We ran r2SCAN on a (100) slab of KAuBr3 [C2/m] (21.5 Å slab) and found that its IP is 5.8 eV.